## monoclinic HfO4Zr [P21/m, monoclinic], neutral vacant hafnium site (VHf), 24-atom cell
DFT-PBEsol results
mean outward shift of the defect site's first shell of neighbours: 0.066 Å
largest shift of a host atom: 0.305 Å